Calculations on PrNiZn intermetallic (P-62m, No. 189) with r2SCAN yield a states at the Fermi level per eV per atom of its element (Pr 5d) of 0.89, a states at the Fermi level per eV per atom of its element (Ni 3d) of 0.43 and a states at the Fermi level per eV per atom of its element (Zn 3d) of 0.009.

Calculations on Rb4NaCd3F12 (Im-3m) with HSE06 yield a computed gap of one spin of 6.40 eV.

With r2SCAN+U, we obtain for NiSeO4 (Pmn21, No. 31) a nearest neighbours (Se–O) of 1.62 Å and a nearest neighbours (Ni–O) of 2.05 Å.

Calculations on C2H10As2N2O4 (C2/c, No. 15) with r2SCAN+rVV10 yield an elastic constant (C44) of 8.5 GPa, an elastic constant (C55) of 6.0 GPa, an elastic constant (C66) of 9.2 GPa, an elastic constant (C15) of 0.2 GPa, an elastic constant (C25) of 1.9 GPa and an elastic constant (C35) of 3.0 GPa.

Calculations on CaAu2GaSn intermetallic (P4/nmm, No. 129) with r2SCAN yield a unscreened plasma energy of free electrons of 5.62 eV, a least unscreened plasma energy over polarisations of 3.79 eV, a lowest plasmon of 12.25 eV, a plasmonic quality −ε1/ε2 at 633 nm of 0.63, a sunlight absorbed by an opaque piece of 32 % and a daylight through a 10 nm film of 32 %.

Calculations on the calcium molybdenum phosphide CaMo13P9 (P-6m2, No. 187) with r2SCAN yield an interband ε2 (3 eV) of 17 and an interband ε2 (5 eV) of 12.

With r2SCAN shifted to the HSE06 gap, we obtain for the barium cobalt nitride BaCoN3 (C2/m, No. 12) a computed onset above band gap of 0.09 eV, an onset of direct absorption at 10 per μm of 2.21 eV, a direct absorption at 589 nm of 1.1 per μm and an efficiency of an ideal solar cell 0.5 μm thick by direct absorption of 19.9 %.

With r2SCAN+U, we obtain for Pb2MnAlO2(BO3)2 (P21/c, No. 14) an electron density of states mass of 1.5 m_e, an effective density of conduction states at 300 K of 4.4e+19 per cm³, a distance to the next conduction band of its spin of 0.50 eV, a distance to the conduction bottom of the other spin of 0.91 eV, a hole mass of 1.9 m_e and a hole density of states mass of 1.9 m_e.